Q: What does r2SCAN+rVV10 give for monoclinic Au₂BaBi₂ (space group P2₁/m)?
A: The ΔE_f is -0.6 eV/atom.